Calculated properties

Within MACE-MPA-0 (machine-learned potential), Al2IrRh (P4/mmm, no. 123) (same cell size and shape as RhCoAl2) is found to have a lowest zone-centre optic mode frequency (negative when imaginary) of 138.5 1/cm.
Nb3Sb (Pm-3n) (-3.6% biaxial strain in the (001) plane) was studied in r²SCAN (remark: doubtful), where its N(E) within ~0.2 eV of EF equals 0.436 states/eV per atom.
Co8NbTi3 (R3m, no. 160) (biaxially strained by -1.5% in the (11-20) plane) was studied in PBEsol, where its strain-induced change in total energy equals 8.754 meV atom⁻¹ and its mean in-plane stress σ∥ (positive = tensile) equals -7.395 GPa.
Within PBE+D3(BJ), VSeTe (R3m, no. 160) is found to have a formation enthalpy of -0.49 eV per atom.
Ca3LaTaAl3O12 (Amm2) was studied in PBEsol, where its N(E) within ~0.4 eV of EF equals 0.243 states/eV per atom.
SnTiBa2O6 (P4/mmm, no. 123) (-0.75% axial strain in the [100] direction) was studied in PBEsol, where its strain-induced change in total energy equals 0.651 meV atom⁻¹ and its σ (uniaxial, tension positive) equals -1.899 GPa.
Within r²SCAN, WSiC2 (P3m1, no. 156) (P3m1 configuration, 25% heteroatomic pairs) is found to have a N(E) within ~0.4 eV of EF of 0.341 states/eV per atom and an energy relative to the ordered P63mc structure of -104.8 meV atom⁻¹.
ZrW3N4 (C2/m) was studied in PBEsol, where its volume per atom equals 10.5 A^3/atom.